Task: estimate the PBEsol result for ruthenium nickel indium silicide (RuNi3InSi7) (space group Amm2) (middle dopant pair).
Answer: minimum In–In separation 3.663 Å

Task: estimate the r²SCAN result for Ru2Zn11In (space group P1) (close pair).
Answer: minimum In–In separation 2.896 Å